Simulation summary

Formula, Symmetry, Functional, "Absorption cross section per particle volume (C_abs/V) for a small sphere immersed in water, 400 to 700 nm [μm²/μm³]", "Absorption cross section per particle volume (C_abs/V) for a small sphere immersed in water, 700 to 1350 nm [μm²/μm³]"
Nb6PdAu, Cmmm, DFT (r2SCAN), 13, 2.4
Sc2PdGa, #123, DFT (r2SCAN), 20, 8.4
Hf2Sn, #62, DFT (r2SCAN), 13, 4.7
Hf2Ni6Ga, #164, DFT (r2SCAN), 15, 4.1
Ru2InSi, #123, DFT (r2SCAN), 14, 10
Sc2Ni6C, #123, DFT (r2SCAN), 15, 3.3
NiRh2Ir, I4/mmm, DFT (r2SCAN), 6.9, 1.5
CaRuB, P-6m2, DFT (r2SCAN), 16, 7.7
Sc5Rh4Pt, #123, DFT (r2SCAN), 24, 5.7
SnTe2, #139, r2SCAN+rVV10, 7.9, 3.9
TaPtSi, #62, DFT (r2SCAN), 12, 4.6
Sr3Au2Zn3, #63, DFT (r2SCAN), 37, 4.7